r2SCAN+rVV10 run on bare GaN(10-10), surface Ga atom (bonded to 3 N, and to Cl of the adsorbate; 0.1 Å below the adsorbate-free surface's top heavy atom; one of 2 alike) beside intact adsorbed HfCl4, coverage 1.01 per nm² finished: minimum bond distance r_min(Ga–N) = 1.89 angstrom, max. Ga-N bond distance = 1.94 angstrom, bond length between surface Ga and adsorbate Cl = 2.36 angstrom